| compound | case | method | remark | result |
|---|---|---|---|---|
| fluorinated w-ZnO(10-10) (11.9 F/nm²) | ligand transfer F* + SiHCl3 → Cl* + SiHFCl2, which hands Cl to a top Zn atom (originally bonded to 4 F and 1 O), 1.34 nm² supercell | rev-vdW-DF2//r2SCAN+rVV10 | not checked against measurements; the by-product is still bonded; the surface is metastable, as it has a lower form | reaction energy to the adsorbed products, referenced to the separated reactants, excluding desorption 0.21 eV |
| ferroelectric orthorhombic hafnium dioxide | Si_Hf–v_O center, charge +1, spin 1/2, on the O site with 4 Hf at a mean 2.18 Å, about C1 symmetry, nucleus: Hf with 6 O at 2.05 to 2.24 Å, 3.37 Å from the atom with the most spin | HSE06 | hardly checked against measurements for such a metal; the electron may be partly the host's own; the orbital term is left out, and may be large; the isotropic part lacks core polarization | Hf-177 isotropic HFCC 21.9 MHz; ¹⁷⁷Hf anisotropic hyperfine parameter b (A∥ = a + 2b) 7.30 MHz |
| Mo3Si(110) surface reaction Si2H6* → SiH3SiH2* + H* (Si-terminated slab, 8.9 at./nm² of preadsorbed Si) | supercell area of 1.35 nm² | RPBE//rev-vdW-DF2 | the reactant is unbound in this method, so this means little | activation energy from the adsorbed reactant 0.50 eV |
| WC-type tantalum mononitride | vacancy-mediated C diffusion on the N sublattice, path: the lowest for long-range travel within one plane | RPBE | a rival form or path lies close; a doubtful electronic state; not checked against measurements | activation volume for migration (positive when the barrier increases with pressure) 2.5 Å3; strain derivative of the migration barrier for biaxial strain in the (001) plane (tensile positive) -203 meV/%; (∂Em/∂ε)_min over orientations, uniaxial stress along [100], tension positive -129 meV/%; maximum strain derivative of the migration barrier over orientations, uniaxial stress along [100] (tensile strain positive) -7 meV/% |